Simulation summary

[PBEsol] CoB4 [Pnnm]: lowest zone-center optical phonon frequency (negative if imaginary) = 151.5 cm^-1
[PBEsol] Ni2AuSn [Fm-3m], (110) face, thickness t = 8.6 Å: N(E) within ~0.2 eV of E_F = 0.634 states/eV per atom
[r2SCAN] TiSiN2O [Cc], (010) face, thickness t = 8.7 Å: electron affinity = 3.17 eV
[PET-MAD-S 1.6+D3(BJ) (machine-learned potential)] ordered InP0.4As0.6 [R3m]: isotropic shear modulus μ (Hill approximation) = 25.90 GPa, polycrystalline Young's modulus (Hill) = 68.12 GPa, elastic stiffness c11 = 102.2 GPa, elastic stiffness c12 = 43.87 GPa, elastic stiffness c13 = 37.55 GPa, elastic stiffness c33 = 110.5 GPa